DFT results

With HSE06, as a correction to r2SCAN, we obtain for the (121) surface of Gd2MgHfO6 (P21/m) (remark: about 1.3 eV less on a face of like energy) an EA (HSE06) of 1.24 eV and an IP_HSE06 of 7.31 eV.
Calculations on the (100) surface plane of NdLuO3 (neodymium lutetium oxide) (Pnma, orthorhombic) with HSE06, as a correction to r2SCAN (remark: about 0.4 eV more on a face of like energy; 4f levels left out) yield an EA (HSE06) of 0.42 eV and an IP_HSE06 of 6.57 eV.
With HSE06, as a correction to r2SCAN, we obtain for the (010) surface of wolframite-type ScNbO4 (P2/c) an EA (HSE06) of 2.83 eV and an ionization energy of the lowest-energy surface (HSE06) of 8.03 eV.
Calculations on the (30-1) surface plane of YSc3O6 (yttrium scandium oxide) (P2_1/m, monoclinic) with HSE06, as a correction to r2SCAN yield an EA (HSE06) of 3.12 eV and an IP_HSE06 of 7.39 eV.